First-principles data

Compound  Symmetry  System  Functional  Result
LiBiSe2  Fd-3m, no. 227  (110) face  r²SCAN  surface energy 0.4 J m⁻²
Ta2IrB2  P4/mbm, no. 127  -  r²SCAN  E_f -0.8 eV per atom
PbSn2GeTe4  Cm, no. 8  (201) face  r2SCAN+rVV10  surface energy 0.4 J m⁻²
ZnSc8Hf3Ti4N16  R3m, no. 160  -  r²SCAN  elastic shear modulus 175 GPa; tensile modulus 421 GPa